First-principles data

Within r2SCAN (on a learned potential's structures, which DFT didn't relax again where its forces were small, with any size correction from that potential's own relaxations), Lu₃Mg₂Sb₃O₁₄ [R3̄m] (ion: Cu, by: interstitial, directions: 1) is found to have a Cu interstitial migration energy Em of 1.34 eV.
Zn₂B₃O₆ [I4̄3m] (ion: Cu, by: interstitial, directions: 1) was studied in LDA (on a learned potential's structures, which DFT didn't relax again where its forces were small, with any size correction from that potential's own relaxations), where its Cu interstitial migration energy Em equals 2.16 eV.
Within r2SCAN (on a learned potential's structures, which DFT didn't relax again where its forces were small, with any size correction from that potential's own relaxations), calcium zirconium niobium nitride (Ca₃Zr₂Nb₂N₈) [C2] (ion: Cu, by: interstitial, directions: 1) is found to have a Cu interstitial migration energy Em of 2.03 eV.
Within r2SCAN (on a learned potential's structures, which DFT didn't relax again where its forces were small, with any size correction from that potential's own relaxations), lutetium stannate [Fd3̄m] is found to have a Cu interstitial migration energy Em of 1.65 eV.